Computed values

crystal	symmetry	system	method	remark	defect formation energy [eV]
Ga3AlO6	R3	neutral Al vacancy, 40-atom cell, from the pure elements	DFT-PBEsol	-	12.34
AlInScN$_3$	P3m1	neutral Al on the In site (AlIn), 24-atom cell, chemical potentials of the pure elements	revPBE	doubtful: it includes the strain energy of another functional's geometry	-2.52
BiScO$_2$S	P-6m2	neutral Sc on the Bi site (ScBi), 30-atom cell, chemical potentials of the pure elements	DFT-PBEsol	-	-5.47
ordered In$_{0.8}$Ga$_{0.2}$As$_{0.4}$Sb$_{0.6}$	Cm	neutral Ga on the Sb site (GaSb) (site 3 of 3), 30-atom cell, chemical potentials of the pure elements	optB88-vdW	doubtful: it includes the strain energy of another functional's geometry	0.84
TaSiC2	P3m1	neutral Si vacancy (site 3 of 3), 36-atom cell, from the pure elements	DFT-PBEsol	-	5.09
2H-SiC	P63mc	neutral C vacancy, 36-atom cell, Si-rich	DFT (LDA)	doubtful: it includes the strain energy of another functional's geometry	4.18
GeSi3O8	Pmmm	neutral O interstitial, 36-atom cell, from the pure elements	DFT-PBEsol	-	4.29
ordered Sn$_{0.5}$Ge$_{0.5}$O$_2$	P2/c	neutral Ge monovacancy (VGe), 24-atom cell, chemical potentials of the pure elements	r2SCAN+D3(BJ)-ATM	doubtful: it includes the strain energy of another functional's geometry	12.23
ferroelectric TaLiO$_3$	-	neutral Li self-interstitial (Li$_{i}$), 40-atom cell, chemical potentials of the pure elements	DFT-PBEsol	doubtful: it includes the strain energy of another functional's geometry	-0.38
Al$_3$CuPt	P3m1	neutral Pt self-interstitial (Pt$_{i}$), 30-atom cell, chemical potentials of the pure elements	PET-MAD-S 1.6 (machine-learned potential)	-	-1.51
ordered In$_{0.8}$Al$_{0.2}$P$_{0.2}$As$_{0.8}$	Cm	neutral In monovacancy (VIn) (site 1 of 4), 30-atom cell, chemical potentials of the pure elements	DFT-PBEsol	-	3.39
ordered Ge$_{0.5}$SiSn$_{0.5}$C	P3m1	neutral C on the Ge site (CGe), 24-atom cell, chemical potentials of the pure elements	PET-MAD-S 1.6 (machine-learned potential)	-	-0.17
Al$_2$Ga$_3$InP$_6$	P-4m2	neutral P on the Al site (PAl), 24-atom cell, chemical potentials of the pure elements	DFT-r2SCAN	doubtful: it includes the strain energy of another functional's geometry	3.50
Zr$_2$HfS$_6$	P-3m1	neutral Hf monovacancy (VHf), 36-atom cell, chemical potentials of the pure elements	DFT-PBEsol	doubtful	3.56
YGa2N3	P3m1	neutral Ga vacancy (site 1 of 2), 24-atom cell, from the pure elements	DFT-r2SCAN	-	6.72
WSiC2	P3m1	neutral Si-on-W antisite (site 1 of 2), 32-atom cell, from the pure elements	DFT-PBEsol	-	-0.31
Al$_5$Rh	Amm2	neutral Rh on the Al site (RhAl) (site 3 of 5), supercell of 36 atoms, under rhodium-rich conditions	DFT-PBEsol	-	-2.50
theta-Ga$_2$Cu	-	neutral Ga self-interstitial (Ga$_{i}$), supercell of 24 atoms, under gallium-rich conditions	PET-OMAD-S (machine-learned potential)	-	1.69
cubic Laves phase BiAu$_2$	-	neutral Bi on the Au site (BiAu), supercell of 24 atoms, under bismuth-rich conditions	PET-MAD-S 1.6 (machine-learned potential)	-	0.90
ordered Sc$_{0.25}$Ga$_{0.25}$Al$_{0.5}$N	P3m1	neutral N monovacancy (VN) (next to 3 Ga and 1 Sc), 32-atom cell, chemical potentials of the pure elements	MACE-MPA-0 (machine-learned potential)	-	2.70
ordered PbHf$_{0.5}$Zr$_{0.5}$O$_3$	R3m	neutral Pb monovacancy (VPb) (site 1 of 2), 30-atom cell, chemical potentials of the pure elements	SevenNet-l3i5+D3(BJ) (machine-learned potential)	-	4.47
MnB2	P6/mmm	neutral Mn vacancy, 24-atom cell, B-rich	DFT-r2SCAN	not the ground state; doubtful: it includes the strain energy of another functional's geometry	0.25
Ga$_4$Mn	Im-3m	neutral Mn monovacancy (VMn), supercell of 30 atoms, under manganese-rich conditions	SevenNet-0 (machine-learned potential)	-	1.04
ordered W$_{0.5}$Mo$_{0.5}$SSe	Cm	neutral W on the Mo site (WMo) (next to 5 S and 1 Se), 24-atom cell, chemical potentials of the pure elements	PBE+D3(BJ)	-	0.20